| formula | case | method | remark | ΔE_rxn per molecule (vs uncoated surface + gas, negative if favourable) [eV] |
|---|---|---|---|---|
| pristine (100) face of TiN | ordered monolayer of the amine C8H19N (R-NH2 → RNH2*, R = octyl), 3.2 molecules per nm², 2 per cell | optB88-vdW on rev-vdW-DF2 geometries | not checked against measurements | -1.81 |
| adsorbate-free Cu(111) surface | ordered monolayer of the phosphonic acid C6H7O3P (R-PO(OH)2 → RPO3* + H2, R = phenyl), 4.55 molecules per nm², 2 per cell | optB88-vdW on rev-vdW-DF2 geometries | not checked against measurements | -1.38 |